{"formula": "Au_5 cluster adsorbed on Ti(0001)", "case": "most stable three-dimensional or standing geometry", "xc": "PBEsol", "remark": "the program warned about an electronic state; the slab's magnetism may be an artefact", "min. d(Au–Au), intracluster [Å]": 2.78, "shortest bond length to surface Ti [Å]": 2.59, "cluster-projected net spin moment, Hirshfeld scheme [Bohr magnetons]": 0.0, "binding energy of the cluster to the surface, relative to the free cluster in the same frozen geometry (positive if bound) [eV]": 13.91}
{"formula": "3-atom Au cluster adsorbed on Si(111) whose top Si atoms each carry one CH3", "case": "energetically preferred flat adsorption geometry", "xc": "r2SCAN+rVV10", "remark": "may include a change of the surface itself", "min. d(Au–Au), intracluster [Å]": 2.53, "shortest bond length to surface H [Å]": 2.70, "cluster charge by Bader (QTAIM) partitioning [e]": -0.45, "cluster-projected net spin moment, Hirshfeld scheme [Bohr magnetons]": 0.5, "binding energy of the cluster to the surface, relative to the free cluster in the same frozen geometry (positive if bound) [eV]": 1.07}
{"formula": "gold cluster containing 4 atoms on alpha-cristobalite SiO2(101), single silanol density 4.9 per nm²", "case": "energetically preferred flat adsorption geometry", "xc": "r2SCAN+rVV10", "min. d(Au–Au), intracluster [Å]": 2.53, "shortest bond length to surface H [Å]": 2.20, "cluster charge by Bader (QTAIM) partitioning [e]": -0.02, "cluster-projected net spin moment, Hirshfeld scheme [Bohr magnetons]": 0.0, "binding energy of the cluster to the surface, relative to the free cluster in the same frozen geometry (positive if bound) [eV]": 1.78}
{"formula": "a 2-atom Au cluster on Ir(111)", "case": "lowest heaped or upright form", "xc": "r2SCAN+rVV10", "min. d(Au–Au), intracluster [Å]": 2.49, "shortest bond length to surface Ir [Å]": 2.68, "cluster charge by Bader (QTAIM) partitioning [e]": -0.19, "cluster-projected net spin moment, Hirshfeld scheme [Bohr magnetons]": 0.0, "binding energy of the cluster to the surface, relative to the free cluster in the same frozen geometry (positive if bound) [eV]": 3.02}
{"formula": "a 2-atom Au cluster on bare Ge(100), with buckled dimers (p(2×2))", "case": "lowest flat-lying form", "xc": "r2SCAN+rVV10", "remark": "may include a change of the surface itself", "min. d(Au–Au), intracluster [Å]": 3.26, "shortest bond length to surface Ge [Å]": 2.47, "cluster charge by Bader (QTAIM) partitioning [e]": -0.59, "cluster-projected net spin moment, Hirshfeld scheme [Bohr magnetons]": 0.0, "binding energy of the cluster to the surface, relative to the free cluster in the same frozen geometry (positive if bound) [eV]": 5.35}
{"formula": "6-atom Au cluster on bare W-terminated WC(0001)", "case": "energetically preferred flat adsorption geometry", "xc": "r2SCAN+rVV10", "min. d(Au–Au), intracluster [Å]": 2.84, "shortest bond length to surface W [Å]": 2.65, "cluster charge by Bader (QTAIM) partitioning [e]": -2.94, "cluster-projected net spin moment, Hirshfeld scheme [Bohr magnetons]": 0.0, "binding energy of the cluster to the surface, relative to the free cluster in the same frozen geometry (positive if bound) [eV]": 14.30}
{"formula": "Au_4 cluster adsorbed on Mo(110)", "case": "energetically preferred flat adsorption geometry", "xc": "r2SCAN+rVV10", "min. d(Au–Au), intracluster [Å]": 2.84, "shortest bond length to surface Mo [Å]": 2.66, "cluster charge by Bader (QTAIM) partitioning [e]": -2.01, "cluster-projected net spin moment, Hirshfeld scheme [Bohr magnetons]": 0.0, "binding energy of the cluster to the surface, relative to the free cluster in the same frozen geometry (positive if bound) [eV]": 11.41}
{"formula": "clean distorted cubic TaN(100) surface with an adsorbed Au_4 cluster", "case": "energetically preferred flat adsorption geometry", "xc": "PBEsol", "remark": "a soft, vacancy-free slab, unlike the real crystal", "min. d(Au–Au), intracluster [Å]": 2.83, "shortest bond length to surface N [Å]": 2.62, "cluster charge by Bader (QTAIM) partitioning [e]": -1.64, "cluster-projected net spin moment, Hirshfeld scheme [Bohr magnetons]": 0.0, "binding energy of the cluster to the surface, relative to the free cluster in the same frozen geometry (positive if bound) [eV]": 6.85}
{"formula": "Au_6 cluster on the clean TiN(100) surface", "case": "most stable three-dimensional or standing geometry", "xc": "r2SCAN+rVV10", "min. d(Au–Au), intracluster [Å]": 2.58, "shortest bond length to surface Ti [Å]": 2.58, "cluster charge by Bader (QTAIM) partitioning [e]": -1.87, "cluster-projected net spin moment, Hirshfeld scheme [Bohr magnetons]": 0.0, "binding energy of the cluster to the surface, relative to the free cluster in the same frozen geometry (positive if bound) [eV]": 8.32}
{"formula": "6-atom Au cluster on single-layer hexagonal BN", "case": "most stable three-dimensional or standing geometry", "xc": "r2SCAN+rVV10", "min. d(Au–Au), intracluster [Å]": 2.59, "shortest bond length to surface N [Å]": 2.62, "cluster charge by Bader (QTAIM) partitioning [e]": -0.11, "cluster-projected net spin moment, Hirshfeld scheme [Bohr magnetons]": 0.0, "binding energy of the cluster to the surface, relative to the free cluster in the same frozen geometry (positive if bound) [eV]": 1.16}
{"formula": "Au_5 cluster adsorbed on Ta(110)", "case": "energetically preferred flat adsorption geometry", "xc": "r2SCAN+rVV10", "min. d(Au–Au), intracluster [Å]": 2.85, "shortest bond length to surface Ta [Å]": 2.68, "cluster charge by Bader (QTAIM) partitioning [e]": -3.36, "cluster-projected net spin moment, Hirshfeld scheme [Bohr magnetons]": 0.0, "binding energy of the cluster to the surface, relative to the free cluster in the same frozen geometry (positive if bound) [eV]": 17.82}
{"formula": "Au_6 cluster on the clean TaC(100) surface", "case": "energetically preferred flat adsorption geometry", "xc": "r2SCAN+rVV10", "min. d(Au–Au), intracluster [Å]": 2.68, "shortest bond length to surface C [Å]": 2.45, "cluster charge by Bader (QTAIM) partitioning [e]": -1.73, "cluster-projected net spin moment, Hirshfeld scheme [Bohr magnetons]": 0.0, "binding energy of the cluster to the surface, relative to the free cluster in the same frozen geometry (positive if bound) [eV]": 8.91}
{"formula": "Au_6 cluster adsorbed on W(110)", "case": "energetically preferred flat adsorption geometry", "xc": "r2SCAN+rVV10", "min. d(Au–Au), intracluster [Å]": 2.88, "shortest bond length to surface W [Å]": 2.65, "cluster charge by Bader (QTAIM) partitioning [e]": -2.88, "cluster-projected net spin moment, Hirshfeld scheme [Bohr magnetons]": 0.0, "binding energy of the cluster to the surface, relative to the free cluster in the same frozen geometry (positive if bound) [eV]": 16.07}
{"formula": "Au_5 cluster adsorbed on Ag(111)", "case": "energetically preferred flat adsorption geometry", "xc": "r2SCAN+rVV10", "min. d(Au–Au), intracluster [Å]": 2.74, "shortest bond length to surface Ag [Å]": 2.73, "cluster charge by Bader (QTAIM) partitioning [e]": -0.91, "cluster-projected net spin moment, Hirshfeld scheme [Bohr magnetons]": 0.0, "binding energy of the cluster to the surface, relative to the free cluster in the same frozen geometry (positive if bound) [eV]": 7.84}
{"formula": "6-atom Au cluster on bare β-Mo2N(001)", "case": "energetically preferred flat adsorption geometry", "xc": "PBEsol", "remark": "the flat form isn't level", "min. d(Au–Au), intracluster [Å]": 2.62, "shortest bond length to surface Mo [Å]": 2.72, "cluster charge by Bader (QTAIM) partitioning [e]": -2.38, "cluster-projected net spin moment, Hirshfeld scheme [Bohr magnetons]": 0.0, "binding energy of the cluster to the surface, relative to the free cluster in the same frozen geometry (positive if bound) [eV]": 13.89}
{"formula": "a 2-atom Au cluster on Cu(100)", "case": "lowest flat-lying form", "xc": "r2SCAN+rVV10", "min. d(Au–Au), intracluster [Å]": 2.76, "shortest bond length to surface Cu [Å]": 2.52, "cluster charge by Bader (QTAIM) partitioning [e]": -0.70, "cluster-projected net spin moment, Hirshfeld scheme [Bohr magnetons]": 0.0, "binding energy of the cluster to the surface, relative to the free cluster in the same frozen geometry (positive if bound) [eV]": 5.58}